Q: What does transition-state theory on rev-vdW-DF2//r²SCAN+rVV10 give for RuO4 adsorbed on a full inhibitor layer of butanoic acid (bound by nPrCOOH + NH2* → C4H7O2* + NH3; 4.3 per nm²) on amorphous Si3N4 with 4.3 NH2 and 4.3 NH per nm² (1.16 nm² cell, gas at 10 Pa) (remark: not checked against measurements; one patch of a glass that a learned potential made; the slab has a lower form; with estimated vibrations)?
A: The log10 of the equilibrium fractional coverage by the intact molecule, ignoring reactions (250 °C) is -7.9.

Task: estimate the DD-PBE0 on HSE06 geometries result for the C(i)–N(i) center in Si (charge 0, spin 1/2, about Cs symmetry, nucleus: Si with 4 Si at 2.32 to 2.36 Å, 3.36 Å from the atom with the most spin, mean of 2 alike) (remark: the isotropic part lacks core polarization).
Answer: isotropic ²⁹Si hyperfine coupling a -52.8 MHz and axial ²⁹Si hyperfine coupling b (A∥ = a + 2b) -5.14 MHz

Q: What does r²SCAN give for the bcc Mo(110) / 7.8 C atoms per nm² / fcc Cu(111) junction (listed from the bottom up, matched at 11:14 surface cells, strained by up to 1.7%, each crystal's close-packed rows turned from the last one's by 4°) (remark: this method missed its lab check; an idealized interface; a lower structure may exist)?
A: The work of separation (at the weakest cut) is 2.85 J/m².

Task: estimate the HSE06 on r²SCAN geometries result for an In atom (bonded to 5 O at 2.04 to 2.17 Å) in amorphous phase of In-Ga-Zn-O with 3:1:2 cation stoichiometry (defect-free, melt-quenched sample 2) (remark: such values missed their lab check, which had only other elements; a learned potential made the glass).
Answer: quadrupole coupling C_Q of ¹¹⁵In -193 MHz

Task: estimate the r²SCAN result for the C(Si)–F(C) center in 4H-SiC (lowest formation energy configuration for each q) (remark: not checked against measurements).
Answer: relaxation volume (charge +1, Fermi level at the valence band top) -2.5 Å³, relaxation volume (charge +1, Fermi level at the conduction band bottom) -2.2 Å³, slope of the formation energy with tensile biaxial strain in the (001) plane (charge +1, Fermi level at the valence band top) -26 meV/%, slope of the formation energy with tensile strain under uniaxial stress along [100] (charge +1, Fermi level at the valence band top, minimum over orientations) -38 meV/% and slope of the formation energy with tensile strain under uniaxial stress along [100] (charge +1, Fermi level at the valence band top, maximum over orientations) 44 meV/%

Task: estimate the LDA result for perovskite CaTiO3 with 2 La for Ca and 2 Ga for Ti in 8 formula units (one quasi-random cell, stress-free) (remark: not checked against measurements; the perovskite cell's tilts and polarity may come from its cation order).
Answer: energy relative to 0.75 perovskite CaTiO3 + 0.25 perovskite LaGaO3 26.3 meV per formula unit

Q: What does harmonic transition-state theory on optB88-vdW//rev-vdW-DF2 give for the reaction SiClOCH3* → SiOCH3* + Cl* on Si-terminated NbSi2(10-12) (remark: the same calculation in rev-vdW-DF2 missed its lab check on barriers)?
A: The log10 of the forward rate constant in s⁻¹ (200 °C) is 7.9, the log10 of the forward rate constant in s⁻¹ (300 °C) is 8.9, the log10 of the forward rate constant in s⁻¹ (400 °C) is 9.5 and the log10 of the backward rate constant in s⁻¹ (300 °C, per site at unit coverages) is 3.9.

Q: What does LDA give for wurtzite GaN containing 8.33 at.% boron relative to total cations ((0001) film, +2% biaxial strain, one Ga44B4N48 SQS) (remark: not checked against measurements)?
A: The electromechanical coupling kt² is 2.4 %.

Task: estimate the transition-state theory on optB88-vdW//r²SCAN+rVV10 result for RuO4 adsorbed on a full inhibitor layer of hexanethiol (bound by HexSH → C6H13S* + ½ H2; 6.1 per nm²) on bare Cu(111) surface (10 Pa gas pressure, 1.48 nm² cell) (remark: not checked against measurements; the adsorbed precursor has a lower state, perhaps behind a barrier; with estimated vibrations).
Answer: log10 of the equilibrium fractional coverage by the intact molecule, ignoring reactions (250 °C) -4.7

Q: What does DD-PBE0 give for an O vacancy in amorphous In-Ga-Zn oxide (In:Ga:Zn = 1:1:4) (remark: a learned potential made the glass; not checked against measurements; in r2SCAN it would probably ionise first at most sites; a larger cell would probably lower r2SCAN's barrier at most sites)?
A: The standard deviation over sites of the lowest single-hop barrier (charge 0, the vacancy moves) is 0.43 eV.

Task: estimate the PBEsol result for CoSi2 (space group Fm-3m) (fluorite-type structure, under a constant hydrostatic pressure of 8 GPa, in shear on (001) along [110], other stresses relaxed, stress and strain counted from the hydrostatic state).
Answer: true shear stress (at 1.4% shear strain) 1.44 GPa, true shear stress (at 3.5% shear strain) 3.56 GPa, true shear stress (at 7% shear strain) 6.83 GPa and true shear stress (at 10.5% shear strain) 9.46 GPa

Q: What does LDA on r²SCAN+rVV10 geometries give for a shorted thin-film capacitor of wurtzite-structured AlN(0001) with N-terminated VN(111) as top and bottom electrodes (8 cation monolayers, single-domain state, abrupt contacts to rs-VN strained onto the film) (remark: not checked against measurements; the electrode is strained by up to 5.6%; an electrode reconstructed)?
A: The out-of-plane electric field in the film (negative if it opposes the polarization) is 2.7 MV/cm.